{"compound": "rearranged form of amorphous SiO2 with F", "system": "one impact of a neutral 25 eV Ar atom, incident along the normal, on a line that passes 0.56 Å from F 1.4 Å below the top and 0.92 Å from Si 2.3 Å below the top, slab at 0 K", "method": "PBEsol on r2SCAN geometries", "remark": "not checked against measurements; one trajectory, not a mean; a learned potential made the glass", "lasting energy change (of the relaxed slab and whatever left it, at rest, over the untouched slab and the free projectile) [eV]": 3.30}
{"compound": "transition state on the gas-phase abstraction pathway from NbBr5 + H to NbBr4 + HBr", "system": "doublet path", "method": "ωB97X-D3(BJ)", "Nb-Br distance (breaking bond) [Å]": 2.46, "Nb-Br Mayer bond order (breaking bond)": 1.09, "H-Br distance (forming bond) [Å]": 2.29, "H-Br Mayer bond order (forming bond)": 0.10}
{"compound": "pristine NiAl (110) facet", "system": "F atom (bonded to 2 Al of the surface; one of 2 alike) of reacted F2 (split into 2 × F (on Al)), coverage 1.08 per nm²", "method": "RPBE ΔSCF on r2SCAN+rVV10 geometries", "remark": "its lab check passed, but had no case like this; other products may be lower", "core-level F 1s binding energy (from the Fermi level, calibrated to one measured line) [eV]": 684.89}
{"compound": "gas-phase dissociation 1,3,5-C6H3F3 → C6H2F3 (SMILES Fc1[c]c(F)cc(F)c1) + H", "system": "parent molecule: 1,3,5-trifluorobenzene", "method": "B2GP-PLYP-D3(BJ)//ωB97X-D3(BJ)", "remark": "not checked against measurements", "bond dissociation energy at 0 K [eV]": 5.05}